Computed values

Compound; System; Method; Remark; Result
RhCl(CO)2* → RhCl(CO)* + CO* on Rh(211) precovered with 5.6 Cl atoms/nm²; in-plane cell area 1.07 nm²; rev-vdW-DF2; "this method missed its lab check on clean surfaces' barriers; the layer rearranges into a higher form than its reference, and a lower one may exist"; "E_TS − E_IS, with the adsorbed reactant as initial state 0.39 eV; ΔΔE_TS (covered − clean, each vs. gas phase) 1.59 eV"
reaction (CH3)2NNH2* → N(CH3)2* + NH2* on Ru(0001) precovered with 1.3 dmbd per nm²; 1.59 nm² cell, dmbd: 2,3-dimethylbutadiene; RPBE//rev-vdW-DF2; -; E_TS − E_IS, with the adsorbed reactant as initial state 0.41 eV
reaction Mo(CH2CHCH2)Cp(CO)2* → Mo(CH2CHCH2)Cp(CO)* + CO* on Mo(321); -; r²SCAN+rVV10//rev-vdW-DF2; "the same calculation in rev-vdW-DF2 missed its lab check; an adsorbate's ring lies on the surface, and has nearly left its metal"; E_TS − E_IS, with the adsorbed reactant as initial state 0.50 eV
reaction Ir(C2H4)2(acac)* → Ir(CH3C(O)CC(CH3)O)(C2H4)2* + H* on Ir(211) precovered with 7.7 CO per nm²; 1.82 nm² cell, acac: acetylacetonate; rev-vdW-DF2; this method missed its lab check on clean surfaces' barriers; "E_TS − E_IS, with the adsorbed reactant as initial state 0.72 eV; E_a,app (from the gas-phase reactant) -0.21 eV; ΔΔE_TS (covered − clean, each vs. gas phase) 2.16 eV"
dissociation of CH2CHCHCH2* into CH2CHCHCH* and H* on Si-terminated hexagonal MoSi2(10-11); -; rev-vdW-DF2; this method missed its lab check; "E_TS − E_IS, with the adsorbed reactant as initial state 0.60 eV; E_a,app (from the gas-phase reactant) -0.96 eV"
dissociation of adsorbed Si3H8 into adsorbed SiH3SiH2SiH2 and H on the O-covered, Si-terminated Mo3Si(110) surface (17.0 O nm⁻²); in-plane cell area 1.35 nm²; r²SCAN+rVV10//rev-vdW-DF2; "the same calculation in rev-vdW-DF2 missed its lab check on clean surfaces' barriers; the surface itself rearranges; the layer rearranges into a lower form than its reference; an adsorbed state may be short-lived; it may split as it lands; the layer has a lower arrangement that the search missed; counts from the reactant's rearranged layer; the top may be too high, as its layer is in a higher form than the reactant's; the search may have missed a lower arrangement of the layer; may include a further rebuilding of the surface; a lower path, on which other bonds change too, may exist"; E_TS − E_IS, with the adsorbed reactant as initial state 1.20 eV
the reaction Al(Me-amd)* → Al* + Me-amd* on Co(0001); Me-amd: N,N'-dimethylacetamidinate; r²SCAN+rVV10//rev-vdW-DF2; the same calculation in rev-vdW-DF2 missed its lab check; E_TS − E_IS, with the adsorbed reactant as initial state 1.37 eV
bond-breaking step CH2N(CH2)CH2* → CH2NCH2* + CH2* on η2-CuAl(001) (b < c < a) terminated in Al/Cu; -; RPBE//rev-vdW-DF2; a much lower path may exist; E_TS − E_IS, with the adsorbed reactant as initial state 1.70 eV